Calculated properties

- Pd1 Pt2 Sr2 [Immm]: r2SCAN size of the Pd NMR quadrupolar coupling CQ 112 MHz, highest Pd NQR frequency 30.3 MHz
- ordered Sc1.5In0.5N [P63/mmc]: r2SCAN size of the N NMR quadrupolar coupling CQ 0.176 MHz, highest N NQR frequency 0.132 MHz
- NaLi2PdF8 [P2/m]: r2SCAN size of the Li NMR quadrupolar coupling CQ 0.040 MHz, highest Li NQR frequency 0.021 MHz
- Ge1 Ru1 Y2 [P21/m]: r2SCAN size of the Ge NMR quadrupolar coupling CQ 13.4 MHz, highest Ge NQR frequency 2.07 MHz
- Be1 Rb1 Se3 Ti1 [P21/m]: r2SCAN+rVV10 size of the Be NMR quadrupolar coupling CQ 0.188 MHz, highest Be NQR frequency 0.095 MHz, Vzz at the Ti nucleus -1.93 ×10²¹ V/m², (Vxx − Vyy)/Vzz at the Ti site 0.20, size of the Ti NMR quadrupolar coupling CQ 11.5 MHz, highest Ti NQR frequency 2.46 MHz
- Cs1 Li1 Se3 Zr1 [P21/m]: r2SCAN+rVV10 size of the Li NMR quadrupolar coupling CQ 0.019 MHz, highest Li NQR frequency 0.011 MHz, Vzz at the Zr nucleus -3.87 ×10²¹ V/m², (Vxx − Vyy)/Vzz at the Zr site 0.30, size of the Zr NMR quadrupolar coupling CQ 16.5 MHz, highest Zr NQR frequency 4.85 MHz
- La1 Se1 Sr1 Te1 [R3m]: r2SCAN+rVV10 size of the La NMR quadrupolar coupling CQ 0.281 MHz, highest La NQR frequency 0.060 MHz, Vzz at the Te nucleus 2.83 ×10²¹ V/m², (Vxx − Vyy)/Vzz at the Te site 0.00, Vzz at the Se nucleus -1.08 ×10²¹ V/m², (Vxx − Vyy)/Vzz at the Se site 0.00
- Bi2 O2 S1 [C2/c]: r2SCAN size of the O NMR quadrupolar coupling CQ 3.15 MHz, highest O NQR frequency 0.874 MHz, Vzz at the S nucleus 4.10 ×10²¹ V/m², (Vxx − Vyy)/Vzz at the S site 0.01, size of the S NMR quadrupolar coupling CQ 6.87 MHz, highest S NQR frequency 3.44 MHz
- Ba2 Ga1 Mg6 Zn1 [R-3m]: r2SCAN size of the Mg NMR quadrupolar coupling CQ 7.99 MHz, highest Mg NQR frequency 2.36 MHz, Vzz at the Zn nucleus 0.19 ×10²¹ V/m², (Vxx − Vyy)/Vzz at the Zn site 0.00, size of the Zn NMR quadrupolar coupling CQ 0.573 MHz, highest Zn NQR frequency 0.172 MHz
- Al1 Cu1 Ga1 V1 [Pmmm]: r2SCAN size of the Cu NMR quadrupolar coupling CQ 23.5 MHz, highest Cu NQR frequency 11.9 MHz, Vzz at the Ga nucleus 7.07 ×10²¹ V/m², (Vxx − Vyy)/Vzz at the Ga site 0.08, size of the Ga NMR quadrupolar coupling CQ 29.2 MHz, highest Ga NQR frequency 14.6 MHz
- Ge1 Pt1 Sc1 [Pnma]: r2SCAN size of the Ge NMR quadrupolar coupling CQ 33.3 MHz, highest Ge NQR frequency 5.52 MHz
- C6H10NNaO9S [P-1]: r2SCAN+rVV10 size of the N NMR quadrupolar coupling CQ 1.07 MHz, highest N NQR frequency 0.899 MHz, Vzz at the S nucleus 1.77 ×10²¹ V/m², (Vxx − Vyy)/Vzz at the S site 0.49, size of the S NMR quadrupolar coupling CQ 2.97 MHz, highest S NQR frequency 1.55 MHz